{"formula": "GaIn₄Te₄Se", "sg": "Imm2, no. 44", "case": "(100)-oriented surface, thickness t = 6.4 Å", "xc": "DFT (r2SCAN)", "WF [eV]": 4.71}
{"formula": "RuFeIr3", "case": "(001) film, about 10 Å thick (on the ordered crystal's own axes), with Pd for the outermost Ir", "xc": "BEEF-vdW", "WF [eV]": 5.17}
{"formula": "WGe₂", "sg": "I4/mmm, no. 139", "case": "(101)-oriented surface, thickness t = 15.3 Å", "xc": "r2SCAN+SOC", "WF [eV]": 4.94}
{"formula": "Ta3W", "case": "(110) film, about 9 Å thick, with V for the outermost W", "xc": "DFT (r2SCAN)", "WF [eV]": 4.80}
{"formula": "ScHf2Si2", "sg": "P4/mbm", "case": "(100) surface, 14.0 Å film", "xc": "hybrid DFT (HSE06)", "WF [eV]": 3.67}
{"formula": "Cu₂PdY₃", "sg": "P4/mmm, no. 123", "case": "(110)-oriented surface, thickness t = 9.7 Å", "xc": "rVV10", "WF [eV]": 3.50}
{"formula": "Zr₂Te", "sg": "C2/m, no. 12", "case": "(100)-oriented surface, thickness t = 15.2 Å", "xc": "DFT (PBEsol)", "WF [eV]": 4.05}
{"formula": "NiRuW₂", "case": "(100)-oriented slab, ~8 Å slab cut parallel to {110} of the tetragonal parent structure, with Rh occupying the outermost Ni sites", "xc": "DFT (PBEsol)", "WF [eV]": 4.83}